Simulation summary

According to optB88-vdW, Ba<sub>2</sub>ZnCd<sub>3</sub>Al<sub>2</sub>Si<sub>2</sub> (C2, monoclinic) has a DOS near E<sub>F</sub> (about ±0.4 eV) of 0.314 states/eV per atom.

At the PBEsol+SOC level, MnIn<sub>4</sub> (Im-3m, cubic) shows a DOS near E<sub>F</sub> (about ±0.4 eV) of 0.419 states/eV per atom, a maximum local spin moment of 2.266 μB and a largest absolute orbital contribution to an atom's magnetic moment of 0.003 μB.

According to r2SCAN+D3(BJ), Y<sub>2</sub>AlSi<sub>2</sub> (C2/m, monoclinic) has a DOS near E<sub>F</sub> (about ±0.4 eV) of 0.422 states/eV per atom.

At the HSE12s level, Hf<sub>3</sub>Te<sub>2</sub> (I4/mmm, tetragonal) shows a DOS near E<sub>F</sub> (about ±0.4 eV) of 0.384 states/eV per atom.

According to DFT (PBEsol), rock-salt InN (Fm-3m) has a DOS near E<sub>F</sub> (about ±0.4 eV) of 0.183 states/eV per atom, a G<sub>VRH</sub> of 104.3 GPa, a VRH Young's modulus of 261.8 GPa, an elastic stiffness coefficient c<sub>11</sub> of 286.8 GPa, an elastic stiffness coefficient c<sub>12</sub> of 124.4 GPa and an elastic stiffness coefficient c<sub>44</sub> of 123.2 GPa.

According to DFT (r2SCAN), L10 FeCo (P4/mmm) has a DOS near E<sub>F</sub> (about ±0.4 eV) of 0.421 states/eV per atom, a spin polarisation in the vicinity of the Fermi level of -37.07 %, a maximum zone-centre vibrational frequency of the computational cell of 315.7 cm⁻¹ and a maximum local spin moment of 3.097 μB. When FeCo (CuZn type, Pm-3m) is measured, the ordered moment is 3 μB (for Fe, ordered state).

According to DFT (PBEsol), OsAlO<sub>4</sub> (P2<sub>1</sub>/c, monoclinic) has a DOS near E<sub>F</sub> (about ±0.4 eV) of 0.523 states/eV per atom, a spin polarisation in the vicinity of the Fermi level of -17.69 % and a maximum local spin moment of 0.330 μB.

According to rMS-RPBEl, B2 PdCu (Pm-3m, cubic) has a DOS near E<sub>F</sub> (about ±0.4 eV) of 1.165 states/eV per atom.

At the rVV10 level, NbTeS (P2/m, monoclinic) shows a DOS near E<sub>F</sub> (about ±0.4 eV) of 0.579 states/eV per atom, a maximum zone-centre vibrational frequency of the computational cell of 325.6 cm⁻¹ and a mixing energy relative to NbTe<sub>2</sub> and NbS<sub>2</sub> in the P-3m1 structure of -8.851 meV/atom.

At the vdW-DF2 level, SrSb<sub>3</sub> (C2/m, monoclinic) shows a DOS near E<sub>F</sub> (about ±0.4 eV) of 0.314 states/eV per atom.

At the DFT (r2SCAN) level, ZrCuAl (P-6m2, hexagonal) shows a DOS near E<sub>F</sub> (about ±0.4 eV) of 0.540 states/eV per atom and a resistivity–mean free path product in the basal plane of 24.11 10⁻¹⁶ Ω m².

At the hybrid DFT (HSE06) level, Ni<sub>3</sub>AgAu<sub>2</sub>In<sub>6</sub> (R-3, rhombohedral) ((0001) in-plane biaxial strain of +4.5%) shows a DOS near E<sub>F</sub> (about ±0.4 eV) of 0.383 states/eV per atom, an energy difference ΔE with respect to the unstrained lattice of 34.54 meV/atom and an average in-plane stress (σ<sub>xx</sub> + σ<sub>yy</sub>)/2 (tensile > 0) of 5.576 GPa.

According to DFT-LDA, YZrZn2 (P4/mmm) has a DOS near E<sub>F</sub> (about ±0.4 eV) of 0.802 states/eV per atom.

At the DFT (r2SCAN) level, TaNb<sub>3</sub>AsP<sub>3</sub> (Cm, monoclinic) shows a DOS near E<sub>F</sub> (about ±0.4 eV) of 0.215 states/eV per atom, a maximum zone-centre vibrational frequency of the computational cell of 394.5 cm⁻¹ and a mixing energy relative to Nb<sub>4</sub>AsP<sub>3</sub> and Ta<sub>4</sub>AsP<sub>3</sub> in the Cm structure of -0.222 meV/atom.

According to N12, Mg<sub>2</sub>MnRuAl<sub>2</sub> (Cmmm, orthorhombic) has a DOS near E<sub>F</sub> (about ±0.4 eV) of 0.634 states/eV per atom, a spin polarisation in the vicinity of the Fermi level of -33.90 %, a maximum local spin moment of 2.405 μB and a mixing energy relative to MgRuAl and MgMnAl in the Pmmm structure of -9.652 meV/atom.

At the DFT (PBEsol) level, ScNi (R-3m) shows a DOS near E<sub>F</sub> (about ±0.4 eV) of 0.695 states/eV per atom, a G<sub>VRH</sub> of 50.29 GPa, a VRH Young's modulus of 132.3 GPa, an elastic stiffness coefficient c<sub>11</sub> of 187.9 GPa, an elastic stiffness coefficient c<sub>12</sub> of 86.07 GPa and an elastic stiffness coefficient c<sub>13</sub> of 84.98 GPa.

At the LDA+SOC level, NbSn<sub>2</sub>PtTe<sub>8</sub> (P2/m, monoclinic) shows a DOS near E<sub>F</sub> (about ±0.4 eV) of 0.578 states/eV per atom.

At the optB88-vdW level, RhCu<sub>3</sub>Ag (Cm, monoclinic) shows a DOS near E<sub>F</sub> (about ±0.4 eV) of 0.634 states/eV per atom and a mixing energy relative to RhCu<sub>4</sub> and RhAg<sub>4</sub> in the I4/m structure of 59.32 meV/atom.

According to DFT-LDA, Sr<sub>3</sub>Cu<sub>2</sub>O<sub>5</sub> (Immm, orthorhombic) has a DOS near E<sub>F</sub> (about ±0.4 eV) of 0.200 states/eV per atom.

At the r2SCAN+SOC level, TaNbGa2 (Pm) shows a DOS near E<sub>F</sub> (about ±0.4 eV) of 0.255 states/eV per atom and a mixing energy relative to NbGa and TaGa in the Cmcm structure of 0.734 meV/atom.

At the revTPSS level, MgFeO<sub>4</sub> (Pnc2, orthorhombic) shows a DOS near E<sub>F</sub> (about ±0.4 eV) of 0.172 states/eV per atom, a spin polarisation in the vicinity of the Fermi level of 19.23 % and a maximum local spin moment of 1.970 μB.

According to optB86b-vdW, Y<sub>2</sub>ZnAl (Immm, orthorhombic) has a DOS near E<sub>F</sub> (about ±0.4 eV) of 0.652 states/eV per atom.

At the DFT-LDA level, ordered Sn<sub>0.75</sub>Ge<sub>0.25</sub> (C2/m, monoclinic) shows a DOS near E<sub>F</sub> (about ±0.4 eV) of 0.123 states/eV per atom.

At the hybrid DFT (HSE06) level, Fe<sub>6</sub>Sn<sub>3</sub>Si<sub>2</sub>Ge (Immm, orthorhombic) shows a DOS near E<sub>F</sub> (about ±0.4 eV) of 0.178 states/eV per atom and a mixing energy relative to Fe<sub>2</sub>SnGe and Fe<sub>2</sub>SnSi in the Fm-3m structure of 3.978 meV/atom.

According to HISS, Sc<sub>2</sub>HfIn<sub>3</sub> (P4/mmm, tetragonal) (remark: doubtful: the cells may be in different spin or electronic states, so their differences needn't come from the stated change) has a DOS near E<sub>F</sub> (about ±0.4 eV) of 0.614 states/eV per atom.

At the rVV10 level, MoSe3 (Imma) shows a DOS near E<sub>F</sub> (about ±0.4 eV) of 0.691 states/eV per atom.

At the DFT (r2SCAN) level, TiTa5 (P2/m) shows a DOS near E<sub>F</sub> (about ±0.4 eV) of 1.364 states/eV per atom.

According to DFT (PBEsol), BaSr<sub>2</sub>ZrAl<sub>2</sub>O<sub>9</sub> (P-3m1, trigonal) (+1% equibiaxial strain in (0001), other strain components zero) has a DOS near E<sub>F</sub> (about ±0.4 eV) of 0.636 states/eV per atom, an energy difference ΔE with respect to the unstrained lattice of 2.732 meV/atom and an average in-plane stress (σ<sub>xx</sub> + σ<sub>yy</sub>)/2 (tensile > 0) of 3.505 GPa.

According to optB86b-vdW, ScTiGe (P4/nmm, tetragonal) has a DOS near E<sub>F</sub> (about ±0.4 eV) of 0.893 states/eV per atom.

According to DFT (r2SCAN), Ba<sub>4</sub>Ca<sub>4</sub>GaSn<sub>3</sub> (P1, triclinic) has a DOS near E<sub>F</sub> (about ±0.4 eV) of 0.766 states/eV per atom, a maximum zone-centre vibrational frequency of the computational cell of 167.0 cm⁻¹ and a mixing energy relative to BaCaGa and BaCaSn in the C2/m structure of -0.109 meV/atom.

According to HISS, V<sub>2</sub>MoAl (Immm, orthorhombic) (remark: doubtful: it relaxed to a cell whose proportions differ from the given one's by over 8%) has a DOS near E<sub>F</sub> (about ±0.4 eV) of 0.596 states/eV per atom.

At the DFT-LDA level, MoCoRh5Ga (Pmmm) shows a DOS near E<sub>F</sub> (about ±0.4 eV) of 0.889 states/eV per atom.